Computed values

[HISS] interstitial hydrogen in amorphous indium gallium zinc oxide (In:Ga:Zn = 1:2:1) (remark: a learned potential made the glass; leaves out levels buried in the valence band): site-to-site standard deviation of the filled Kohn-Sham H level, q = -1 = 0.19 eV
[DFT (r2SCAN)] interstitial hydrogen in amorphous indium gallium zinc oxide (In:Ga:Zn = 5:1:6) (remark: a learned potential made the glass; probably too shallow; leaves out levels buried in the valence band): site-to-site standard deviation of the filled Kohn-Sham H level, q = -1 = 0.12 eV